When rhombohedral GaAl₄P₂Sb₃ (R3m, rhombohedral) (-0.75% biaxial strain in the (10-10) plane) is calculated with PET-MAD-S 1.6 (machine-learned potential), the energy relative to the unstrained cell is 1.184 meV/atom and the mean in-plane stress, positive in tension is -0.969 GPa.
When orthorhombic barium hafnium indium silicide BaHfInSi₂ (Cmmm, orthorhombic) is calculated with revTPSS, the density of states within about 0.2 eV of the Fermi level is 0.401 states/eV per atom.
When monoclinic Al₃B₅N₈ (Pm, monoclinic) is calculated with HSE06, the calculated smallest direct gap is 4.111 eV.
We ran PBE on rhombohedral magnesium cadmium tin oxide MgCdSn₂O₆ (R3, rhombohedral) (-2% biaxial strain in the (0001) plane) and found that its calculated band gap is 1.90 eV.
When orthorhombic TiTa₂Al₉ intermetallic (Fmmm, orthorhombic) is calculated with PBEsol (remark: without LO-TO splitting), the highest zone-center phonon frequency is 382 cm-1.
When orthorhombic zirconium oxide ZrO₂ (Pbcn, orthorhombic) is calculated with LDA, the hole mass (harmonic mean over directions) is 2.454 m_e.
We ran PBE on orthorhombic lead zirconium titanium oxide Pb₃ZrTi₂O₉ (Pmm2, orthorhombic) (+1.6% biaxial strain in the (001) plane) and found that its lattice constant a is 4.010 Å, its lattice constant b is 11.94 Å, its density is 7.423 g/cm³, its mean distance to the nearest neighbour is 2.029 Å, its shortest distance from O to its first shell of neighbours is 1.745 Å and its longest distance from O to its first shell of neighbours is 2.144 Å.
We ran r2SCAN on rhombohedral scandium oxide Sc₂O₃ (R3m, rhombohedral) (+2.4% uniaxial strain along [11-20], other dimensions held) (remark: doubtful) and found that its mean electron effective mass is 0.89 m_e.
When rhombohedral NaMoSO (R3m, rhombohedral) (+1% biaxial strain in the (0001) plane) is calculated with r2SCAN, the strain normal to the (0001) plane is -0.715 %.
We ran PBEsol on monoclinic GeSiN₂O (P2₁, monoclinic) (+0.75% biaxial strain in the (010) plane) and found that its lattice constant a is 5.412 Å, its lattice constant b is 4.979 Å, its lattice constant c is 5.429 Å, its density is 3.679 g/cm³, its mean distance to the nearest neighbour is 1.701 Å and its shortest distance from Si to its first shell of neighbours is 1.637 Å.
When rhombohedral zirconium tantalum niobium nitride ZrTaNb₂N₄ (R3̄m, rhombohedral) is calculated with vdW-DF-cx, the density of states within about 0.2 eV of the Fermi level is 0.393 states/eV per atom.
Experiment gives Mo6SnS8 (R-3) a band gap of 0 eV (Chevrel phase, rhombohedral, a metal, no gap). When Mo₆SnS₈ Chevrel phase is calculated with PBEsol, the calculated band gap is 0.00 eV.